amorphous phase of In-Ga-Zn-O with 1:4:1 cation stoichiometry, Zn atom (bonded to 5 O; 3.97 Å from the defect) at an O vacancy holding one H (charge +1; as H on metal; the missing O was bonded to 3 Ga and 1 Zn; nearest metals Ga at 1.8 Å, Ga at 2.0 Å, Ga at 2.4 Å, Zn at 2.6 Å and Ga at 3.6 Å) by DFT (r2SCAN) (remark: such values missed their lab check; a learned potential made the glass) => nuclear quadrupole coupling constant C_Q of ⁶⁷Zn 17.0 MHz, electric-field-gradient (EFG) asymmetry η 0.88
hexagonal La2O3 in P-3m1, Y on La's site next to interstitial O, charge 0, at a 6-fold site of O, C1 symmetry by HSE06 at r²SCAN's lattice => O-O bond distance at the defect site 1.433 Å
θ-Al2O3 in C2/m, Si on Al's site, charge 0, spin 1/2, on the Al site with 4 O at a mean 1.77 Å, about C1 symmetry, nucleus: O with 1 Si at 1.69 Å and 2 Al at 1.88 to 1.92 Å, 1.69 Å from the atom with the most spin by r²SCAN on HSE06 geometries (remark: this charge is never the stable one) => e²qQ/h for ¹⁷O 3.68 MHz, net unpaired spin inside the atomic Voronoi polyhedron 0.075 electrons
rock-salt ZrN, Li dopant on a Zr site (LiZr) by DFT (PBEsol) (remark: not checked against measurements) => relaxation volume ΔV_rel -3.2 Å3, rate of change of formation energy with (001) in-plane biaxial tensile strain 85 meV/%, strain coefficient of the formation energy for uniaxial stress along [100], tension positive 36 meV/%
α-quartz SiO2(10-10), vicinal silanol coverage 7.6 nm⁻², reaction O-H* + InMe3 → O-InMe2* + CH4 (first ligand exchange), A = 1.31 nm² per surface cell by r²SCAN+rVV10 => transition-state interatomic distance of the H–C bond made in the reaction 1.42 Å, transition-state interatomic distance of the In–O bond made in the reaction 3.18 Å, d(O–H) at the TS (bond cleaved) 1.22 Å, d(In–C) at the TS (bond cleaved) 2.38 Å, lower bound on ν_imag at the transition state 1023 cm^-1
W(110) (clean surface), Al atom (in AlCl2; bonded to 2 Cl, and to 4 W of the surface) of the adsorbed product of the step AlCl3 → AlCl2* + Cl*, coverage = 0.88/nm2 by RPBE ΔSCF on r²SCAN+rVV10 geometries (remark: not checked against measurements; the product may have lower forms) => shift in Al 2p3/2 core ionisation energy (binding energy plus adsorbate-free surface work function) relative to aluminum attached to 3 Cl in AlCl3 gas -4.71 eV
rhombohedral LaAlO3, Ag in an interstitial position (Ag_i) by r²SCAN with HSE06 band edges (remark: a lower state may be missing; less sure for a partly filled d or f shell; r2SCAN misplaces the host's 4f levels; the host's gap may be too narrow) => (+3/+2) thermodynamic transition level above the valence band edge 1.19 eV, (+3/+2) thermodynamic transition level below the conduction band edge 4.13 eV, (+2/+1) thermodynamic transition level above the valence band edge 1.81 eV, (+2/+1) thermodynamic transition level below the conduction band edge 3.51 eV
Si0.5Ge0.5(100) with OH bound to the Si and H bound to the Ge of every dimer, alternately on either side of the row, recoil ejection of Si(OH) from the surface, Si(OH) kicked collectively along the outward normal, 2 Si–Si + 1 Si–Ge bonds to the surface, Si depth 2.18 Å below the top atom, cell area 1.22 nm², 0 K by r²SCAN molecular dynamics (remark: not checked against measurements) => estimated outward kinetic energy of the ejected Si(OH) after a recoil of 8.413 eV 0.27 eV, estimated outward kinetic energy of the ejected Si(OH) after a recoil of 8.876 eV 0.81 eV
reaction of the SiGe model cluster GeH(SiH3)(OH)-SiH3 with HF2⁻ and NH4⁺ in water that breaks the Ge–Si bond, direct mechanism with no adduct intermediate, 3 additional explicit waters, preformed etchant complex at 1 mol/L by B3LYP-D4/C-PCM (remark: this method missed its lab check; ωB97M-V's barriers for Ge and SiGe are far above those from measured etch rates) => free energy rise between the two structures that determine the ωB97M-V barrier (25 °C) 152.3 kJ mol⁻¹
heavily doped InAs (F-43m) with 1.56% substitution of In by Pb ([Pb] = 2.8×10²⁰ cm⁻³), periodically arranged neutral impurities, cell dimensions from r2SCAN+rVV10 for the undoped crystal, no spin-orbit interaction by DFT (r2SCAN) (remark: not checked against measurements; its carriers are neither clearly free nor bound) => v_doped/v_undoped (conduction band velocity, supercell folding corrected, at the filling level for one electron per dopant) 0.97, spectral weight of the unfolded conduction band at the level corresponding to one electron per dopant 83 %, contribution of lead orbitals to the conduction band at the hypothetical Fermi surface for one electron per dopant 0.8 %, contribution of the replaced host atom to the conduction band before doping, at the Fermi level for one electron per dopant 1.0 %
CHCHNH2* dissociation to CHCHNH* and H* on NiSi(010) with mixed Ni/Si termination (indexed with b < a < c) by optB88-vdW//rev-vdW-DF2 (remark: not checked against measurements) => reaction energy with each species adsorbed separately -0.55 eV
single magnesium atom on the (100) face of platinum by transition-state theory on RPBE with r²SCAN+rVV10's prefactor (remark: the same calculation in r2SCAN+rVV10 missed its lab check on barriers; the prefactor is assumed, and may be tenfold off) => site-exchange rate per path with a top-layer atom, 25 °C 1.2 s⁻¹, site-exchange rate per path with a top-layer atom, 100 °C 430 s⁻¹, site-exchange rate per path with a top-layer atom, 250 °C 340000 s⁻¹, site-exchange rate per path with a top-layer atom, 400 °C 1.4e+07 s⁻¹